DFT results

Q: What does transition-state theory on r2SCAN+rVV10 give for the reaction SiH3(NSi2H6) → SiH2(NSi2H6)* + H* on bare W(110) (1.13 nm² cell, gas at 10 Pa) (remark: this method missed its lab check on sticking probabilities)?
A: The decadic logarithm of the reverse reaction rate constant, k in s⁻¹, at 250 °C is 9.4 and the log10 of the reaction probability per surface collision at 250 °C is 0.0.